DFT results

| Formula | Space group | System | expt. | Method | Remark | Result |
|---|---|---|---|---|---|---|
| SmInTe2 | R-3m | - | - | PBEsol | - | volume per atom 32.5 A^3/atom |
| NaAgCd2In2S6 | Pm | 1 + 1 superlattice | - | r2SCAN | - | formation energy per atom -0.79 eV atom⁻¹ |
| NaCuMnTeSe | P3m1 | 1 + 1 superlattice | - | HSE06 | - | calculated energy gap 0.80 eV |
| HfFeIrGa | F-43m | - | - | r2SCAN | - | volume per atom 14.5 A^3/atom |
| scheelite-type BaWO4 | - | - | - | r2SCAN | doubtful | hole effective mass (harmonic mean over directions) 3.053 m_e |
| TaWRu4In2 | R-3m | 1 + 1 superlattice | - | vdW-DF-cx | - | density of electronic states g(E) within roughly 0.4 eV on either side of the Fermi level 0.823 states/eV per atom |
| SnAt2 | - | sheet, two layers, turned 180°, At over Sn | - | LDA | - | E_vac − E_CBM 4.17 eV |
| TlF | Cmcm | - | TlF (Pbcm): formation enthalpy = -1.68 eV/atom (298 K) | RPA@r2SCAN | - | formation energy per atom -1.77 eV atom⁻¹ |